First-principles data

formula	symmetry	system	method	remark	result	lab value
Au2TeS	Cm	neutral S vacancy, S-rich	r2SCAN+rVV10	-	ΔE<sub>f</sub> 1.57 eV	-
SbSiTe₃	#148	-	DFT-r2SCAN	-	r2SCAN-calculated ε<sub>inf</sub> 13.73	-
monoclinic La<sub>2</sub>Pt<sub>4</sub>B	#11	-	DFT-PBEsol	-	crystallographic density D<sub>x</sub> 12.97 g cm⁻³; decomposition energy ΔE<sub>d</sub> (compound minus competing phases) 56 meV/atom; DOS(E<sub>F</sub>) 0.39 per eV per atom	-
orthorhombic LiGdO<sub>2</sub>	#62	-	DFT-r2SCAN	-	bulk modulus B<sub>0</sub> 119 GPa	-
rhombohedral Sr<sub>3</sub>MoO<sub>6</sub>	#148	V<sub>O</sub><sup>0</sup> defect	DFT-r2SCAN	-	ΔM<sub>tot</sub> per vacancy 1.99 Bohr magnetons	-
Cs2NaSb	P63/mmc	-	r2SCAN+rVV10	-	E<sub>form</sub> -0.57 eV per atom	-
monoclinic ErY<sub>3</sub>Ti<sub>4</sub>Si<sub>2</sub>O<sub>18</sub>	#4	-	DFT-HSE06	4f levels left out	theoretical VBM–CBM gap 5.08 eV	-
monoclinic Ir<sub>3</sub>Si<sub>5</sub>	#14	Mn<sub>i</sub> defect	the study of a defect (r2SCAN, against HSE06's band edges)	-	interstitial formation energy at mid-gap (elemental reference) 0.88 eV	-
monoclinic Cs<sub>2</sub>(SH)I	#11	-	r2SCAN+rVV10	-	volume per atom 34.2 Å³ per atom	-
rhombohedral Bi<sub>2</sub>Se<sub>2</sub>S	#166	-	DFT-HSE06	-	theoretical VBM–CBM gap 0.66 eV	-
tetragonal Tl<sub>2</sub>Cd<sub>5</sub>Se<sub>8</sub>	#119	-	r2SCAN+rVV10	-	shear modulus 14 GPa; Young's modulus (Y) 38 GPa	-
wurtzite MgSe	#186	-	the study of doping limits (r2SCAN, against HSE06's band edges)	-	n-type pinning energy below the CBM -0.66 eV; p-type doping limit relative to the valence band maximum 0.24 eV	-
tetragonal CaMn<sub>2</sub>Ge<sub>2</sub>	#139	-	DFT-r2SCAN	-	E<sub>form</sub> -0.52 eV per atom	-
trigonal SrMg<sub>2</sub>Bi<sub>2</sub>	#164	-	r2SCAN+rVV10	-	net spin moment 0.00 Bohr magnetons per atom	-
cubic Cu<sub>2</sub>O	#224	no spin	r2SCAN+U	-	E<sub>form</sub> -0.54 eV per atom	Cu2O (cubic, Pn-3m): formation enthalpy = -166.7 kJ/mol (298 K)
monoclinic Ca<sub>2</sub>MgWO<sub>6</sub>	#14	-	DFT-HSE06	-	theoretical smallest valence-to-conduction band separation at the same k-point 4.96 eV	-